{"formula": "amorphous InGaZnO4 of low density (4.75 g/cm³)", "case": "O atom (bonded to 1 In, 1 Ga and 2 Zn at 1.91 to 2.14 Å), defect-free, quenched sample 2", "xc": "HSE06 on r²SCAN geometries", "remark": "such values missed their lab check; a learned potential made the glass; the sign means little, as η is near 1", "¹⁷O C_Q [MHz]": -1.46}
{"formula": "gaseous CHI2⁻", "case": "singlet, anion of: diiodomethyl radical", "xc": "ωB97X-D3(BJ)", "harmonic frequency ω_1 (of 6 modes, lowest first) [1/cm]": 107, "harmonic frequency ω_2 (of 6 modes, lowest first) [1/cm]": 420, "harmonic frequency ω_3 (of 6 modes, lowest first) [1/cm]": 459, "harmonic frequency ω_4 (of 6 modes, lowest first) [1/cm]": 918, "harmonic frequency ω_5 (of 6 modes, lowest first) [1/cm]": 1118, "harmonic frequency ω_6 (of 6 modes, lowest first) [1/cm]": 3001}
{"formula": "V_O + H near the interface of a-HfO2 on a-InGaZn4O7", "case": "1.8 Å into the amorphous InGaZn4O7 from interface 1", "xc": "HISS", "remark": "one site in one model; one charge is only metastable; the glass itself may hold the carrier; the passivant doesn't stay bonded at the defect; includes a wider rearrangement of the stack; the same calculation in HSE06 missed its lab check", "(+3/+2) charge transition level above the a-InGaZn4O7 VBM [eV]": 3.59}
{"formula": "amorphous In-Ga-Zn oxide (In:Ga:Zn = 3:1:2)", "case": "O atom (bonded to 2 In and 2 Zn; 2.22 Å from the defect) at interstitial H (charge -1; as a hydroxyl; nearest metals Zn at 2.4 Å, Zn at 2.4 Å, In at 2.6 Å, In at 2.7 Å and In at 2.9 Å)", "xc": "DFT-r2SCAN", "remark": "such values missed their lab check; a learned potential made the glass; the structure isn't a minimum in HSE06; it may ionize in a larger cell; metals trap two of the electrons, and in HSE06 such forms are almost never as stable as charge +1; includes a lasting rearrangement of the glass", "¹⁷O C_Q [MHz]": -1.65, "asymmetry ηQ of the quadrupole coupling tensor": 0.46}
{"formula": "amorphous SiO2 with 4.1 OH/nm²", "case": "band of the rock of CH2 bonded to C and N (mixed with the rock of CH3 bonded to C; the lower in wavenumber of 2 such; 3 modes per cell) at the reacting site before the step O-H* + O-Hf(NEtMe)3* → (O)2Hf(NEtMe)2* + HNEtMe (earlier: Hf(NEtMe)4 binds at O-H and loses NEtMe as HNEtMe), 1.5 nm² cell", "xc": "rev-vdW-DF2", "remark": "such values missed their lab check in r2SCAN+rVV10; one small patch, and a learned potential made the glass", "intensity-weighted centroid of the harmonic frequencies [1/cm]": 773}
{"formula": "one Ir adatom on Ir(111) with substitutional W at x = 0.25 in the first atomic layer", "xc": "RPBE", "remark": "not checked against measurements; the added element's arrangement is assumed", "surface migration energy by the hopping mechanism, easiest direction [eV]": 1.011}
{"formula": "dissociative electron ionisation of an isolated AuBr2 molecule giving neutral AuBr, Br⁺ and 2 outgoing electrons", "xc": "r²SCAN-D4//ωB97X-D3(BJ)", "remark": "not checked against measurements", "thermodynamic threshold (T = 0 K) [eV]": 14.50}
{"formula": "NH2 adsorbed on TiN(111) with a full monolayer of NH at the next N lattice sites", "case": "coverage 1.08 per nm², intact", "xc": "RPBE", "remark": "an idealized termination; at best metastable, as a reacted form is lower in r2SCAN+rVV10; a bond of the surface opens", "shortest N_ads–Ti_surf bond distance [Å]": 1.94}
{"formula": "(Li, Zr)-codoped w-GaN with Li on 2.08% and Zr on 4.17% of cation sites", "case": "stress-free, one quasi-random Ga45Zr2LiN48 cell, lowest unconstrained path found for polarization reversal in 48 formula units", "xc": "r²SCAN+rVV10", "saddle-point volume per cation site [Å^3]": 23.49, "axial ratio c/a at the transition state": 1.639, "calculated Eg (at the transition state) [eV]": 1.93}
{"formula": "LuTl3", "sg": "Pm-3m, no. 221", "xc": "RPBE + Boltzmann transport with electron-phonon scattering", "remark": "the same calculation in r2SCAN missed its lab check", "phonon-limited electrical resistivity at 295 K [uOhm cm]": 23.3, "carrier mean free path of the electrons at 295 K, as the ρλ product over the electron-phonon resistivity [nm]": 4.50}
{"formula": "Sn solute at the Rh Σ5(310)[001] STGB (fcc)", "case": "1.09 solute atoms per nm²", "xc": "RPBE", "remark": "the same calculation in r2SCAN missed its lab check", "energy change on moving the solute from its most stable bulk Rh site to the most stable segregation site (negative if bound) [eV]": -0.53}
{"formula": "the gas-phase reaction SiCl3(OMe) → SiHCl3 + HCHO", "xc": "CCSD(T)//PBE0-D3(BJ)", "remark": "not checked against measurements", "ΔH_rxn at 298 K [kJ/mol]": 197.0}
{"formula": "non-crystalline Ga-Zn oxide of metal composition Ga:Zn = 1:1", "case": "Zn atom (with a share of the trapped electrons; neighbours O at 1.98, 2.00 and 2.00 Å; nearest metal Ga at 2.33 Å; 4.2 Å from the defect) at interstitial H (charge -1; as a hydroxyl; nearest metals Zn at 2.3 Å, Ga at 2.3 Å, Ga at 2.5 Å, Ga at 3.2 Å and Zn at 3.3 Å)", "xc": "HSE06 ΔSCF on r²SCAN geometries", "remark": "not checked against measurements; a learned potential made the glass; it may ionize in a larger cell; metals trap two of the electrons, and in HSE06 such forms are almost never as stable as charge +1; includes a lasting rearrangement of the glass; without the cell's charged background, about 0.2 eV higher per unit of positive charge", "Zn 2p binding energy relative to the average for zinc in the defect-free film [eV]": -0.71}
{"formula": "an O vacancy with added S near the interface of amorphous Al2O3 on amorphous InGaZnO4", "case": "0.7 Å into the amorphous InGaZnO4 from interface 2", "xc": "HISS", "remark": "one site in one model; a lower structure may be missing; includes a wider rearrangement of the stack; an unsure charge correction; not checked against measurements", "passivation reaction energy (negative if exothermic) exchanging atoms with orthorhombic S8 (Fermi level at mid-gap of amorphous InGaZnO4) [eV]": -1.31, "passivation reaction energy (negative if exothermic) from H2S, releasing H2, Fermi level at mid-gap of amorphous InGaZnO4 [eV]": -0.82}
{"formula": "a Si dangling bond (backed by three Si) near the interface of SiO2 on Si(001)", "case": "0.7 Å into the Si from interface 2, total charge 0, reaction: Si• + H2 → Si-H + H", "xc": "HISS", "remark": "one path at one site in one model; the released atom ends up bonded, not free; an end point may not be fully relaxed; the path dips below its end; the same calculation in HSE06 missed its lab check", "final-state energy relative to the isolated neutral dangling bond and gas-phase H2 [eV]": 0.15}
{"formula": "(Sr, Zr)-codoped w-AlN with Sr on 25% and Zr on 25% of cation sites", "case": "stress-free, one quasi-random Al24Sr12Zr12N48 cell", "xc": "DFT-PBEsol", "open-circuit longitudinal sound velocity along the c axis [km s⁻¹]": 5.95}
{"formula": "gaseous W(C6H6)(CO)2", "case": "name: (benzene)dicarbonyltungsten", "xc": "ωB97M-V//ωB97X-D3(BJ)", "singlet–triplet electronic energy gap (ET − ES) [eV]": 0.20}
{"formula": "non-crystalline In–Ga–Zn oxide with [In]:[Ga]:[Zn] = 1:2:1", "case": "O atom (bonded to 1 In and 3 Zn; 3.40 Å from the defect) at interstitial H (charge +1; as a hydroxyl; nearest metals Ga at 2.5 Å, Ga at 2.5 Å, In at 2.6 Å, Ga at 2.9 Å and Ga at 3.3 Å)", "xc": "HSE06 on r²SCAN geometries", "remark": "such values missed their lab check; a learned potential made the glass", "¹⁷O C_Q [MHz]": -2.60}
{"formula": "unsaturated Si bond with three Si back-bonds near the SiO2/Si0.75Ge0.25(001) interface, Si0.75Ge0.25 being strained to Si", "case": "0.8 Å into the Si0.75Ge0.25 from interface 2, total charge 0, reaction: Si• + HF → Si-F + H", "xc": "DFT-HSE06", "remark": "one path at one site in one model; the released atom ends up bonded, not free; not checked against measurements", "initial-state energy, EIS, with the lone neutral dangling bond and HF in the gas phase as the energy zero [eV]": 0.04, "ETS relative to neutral DB + HF(g) [eV]": 1.13, "ΔE(∞), reactants and products each at infinite separation [eV]": 0.45}
{"formula": "amorphous In-Ga-Zn oxide (In:Ga:Zn = 4:2:3)", "case": "O atom (bonded to 4 In; 3.37 Å from the defect) at an O vacancy holding one H (charge +1; as H on metal; the missing O was bonded to 3 In and 1 Zn; nearest metals In at 2.1 Å, In at 2.3 Å, Zn at 2.4 Å, In at 2.7 Å and Zn at 3.1 Å)", "xc": "DFT-r2SCAN", "remark": "not checked against measurements; a learned potential made the glass; without the cell's charged background, about 0.2 eV higher per unit of positive charge; with the core hole its sign may differ", "initial-state ΔBE(O 1s) vs. the O mean in the defect-free film [eV]": 0.70, "O 1s binding energy shift in the initial-state approximation, relative to the same atom without the defect [eV]": 0.11}
{"formula": "Al3Sc", "sg": "Pm-3m, no. 221", "case": "randomly placed interstitial H atoms, 5.8 per 100 lattice sites, begun on the site that a DFT search chose", "xc": "DFT-PBEsol", "remark": "the interstitials may not be on their most stable site", "d_min(H–H) [Å]": 2.46, "d_min(H–Sc) [Å]": 2.02, "d_min(H–Al) [Å]": 1.81, "d_min(Sc–Sc) [Å]": 3.95, "d_min(Sc–Al) [Å]": 2.73, "d_min(Al–Al) [Å]": 2.76}
{"formula": "diamond cubic Si", "sg": "Fd-3m", "case": "In on Si's site next to Zn on Si's site, charge 0, spin 1/2, about Cs symmetry, nucleus: Si with 1 Zn at 2.32 Å and 3 Si at 2.33 to 2.36 Å, 4.07 Å from the atom with the most spin", "xc": "PBEsol on HSE06 geometries", "remark": "the cell is far too small for this state", "integrated spin magnetization in the atom's Voronoi volume [electrons]": 0.005}
{"formula": "hydrogenated amorphous SiCN with 39 atomic percent hydrogen (simulated as Si36N22C28H54)", "case": "reaction Si-H + NH3 → Si-NH2 + H2 of one molecule with one Si-H bond, at one 1.49 Å bond picked for a low product, with the attacked Si bonded to 1 H, 2 N and 1 C, and the leaving H to 1 Si, at the transition state", "xc": "r²SCAN+rVV10", "remark": "the glass is a bond-switching model; other bonds change too", "imaginary vibrational frequency with the remaining glass atoms frozen [1/cm]": 466, "distance of the departing hydrogen atom from the attacked silicon atom [Å]": 2.50, "distance between the attacked Si and the N of the molecule [Å]": 1.83, "r(N_mol···H_transferred) [Å]": 1.19, "distance of the transferred hydrogen atom from the leaving hydrogen atom [Å]": 1.13}
{"formula": "freestanding (011)-oriented nonpolar Pbcn ZrO2 thin film with a thickness of 5 cation layers", "case": "indexed on a 5.0 × 5.6 × 5.2 Å cell, bare", "xc": "r²SCAN+rVV10", "remark": "not checked against measurements", "total energy of the corresponding bulk phase relative to the bulk m-phase (P21/c) [meV per cation]": 142.5}